Computed values

r²SCAN+rVV10 predicts that P_S (next to 6 Mg) in MgPbSSe in P-6m2 (1 out of 8) (remark: doubtful: the moment doesn't fit the electron count, so bands are partly filled on this k-mesh) has a net spin magnetic moment per cell of 0.889 Bohr magnetons and a highest spin magnetic moment among all atomic sites of 0.391 Bohr magnetons.

PET-OMat-S (machine-learned potential) predicts that V_Sn^{×} in Pd5SnGe in P4/mmm (28-atom supercell, elemental reference states) has a formation enthalpy of 3.03 eV.